Computed values

rev-vdW-DF2 run on cyclo[C(C(C)(CH3))CHCHC(CH2)CHCH] adsorbed on Ru(10-11) finished: shortest C-Ru distance (adsorbate C, surface Ru) = 2.13 Å, longest carbon-carbon bond length in the adsorbate = 1.51 Å